1. NH2/NH-terminated β-Si3N4(0001) (6.0 NH2/nm², 6.0 NH/nm²), etch step (*N)2Si(OH)2 + HF(g) → (*N)SiF(OH)2 + *NH (HF breaking the Si-N back bond; once the site has reacted with 1 H2O; the site also has a dative bond to *NH2), 1.50 nm² slab model: r²SCAN+rVV10 (remark: charges from the smooth valence density) q_Bader(TS) summed over the atoms from the gas -0.19 e
2. rutile-structured SnO2 (110) surface without adsorbates, etch step CCl4(g) → CCl3 (near the surface, with no covalent bond to it) + Cl (on 1 Sn), where the CCl3 is held as a cation (CCl4 breaking its C-Cl bond), 1.29 nm² slab model: r²SCAN+rVV10 (remark: sensitive to the slab's thickness; the product is barely a minimum; charges from the smooth valence density) total Bader charge Q of the gas-derived atoms in the adsorbed-product structure 0.16 e
3. bare bixbyite In2O3(111), etch step COF2(g) → COF (on 1 In and 1 O) + F (on 2 In), with the surface's In-O parted (COF2 breaking its C-F bond), 1.78 nm² cell: r²SCAN+rVV10 (remark: charges from the smooth valence density) total Bader charge Q of the gas-derived atoms in the adsorbed-product structure -0.23 e
4. amorphous SiO2 surface with a coverage of 4.1 OH/nm², etch step (*O)3SiF + CF2(g) → (*O)2SiF-CF2-*O (CF2 inserting into the Si-O back bond), before the step the site Si has bonds of 1.58 (to F) and 1.60, 1.61 and 1.63 Å (to O), of which the 1.60 Å one breaks, 1.45 nm² slab cell: r²SCAN+rVV10 (remark: one patch of a glass that a learned potential made; one site of one small amorphous model; the reference surface relaxed to a lower form; the surface is metastable, as it has a lower form; charges from the smooth valence density) q_Bader(TS) summed over the atoms from the gas -0.09 e, total Bader charge Q of the gas-derived atoms in the adsorbed-product structure -0.13 e